Calculated properties

With RPBE//r²SCAN+rVV10, we obtain for the etch step (*Si)SiF3 + H2O(g) → *SiH + SiF3(OH)(g) (H2O breaking the last Si-Si back bond; once the site has reacted with 2 HF) on H-Si(110) surface with each top Si atom singly terminated (1.25 nm² supercell) (remark: r2SCAN+rVV10 missed its lab check on barriers; may include the relief of strain in an etched pit) an E_a,rev (from adsorbed products) of 3.99 eV.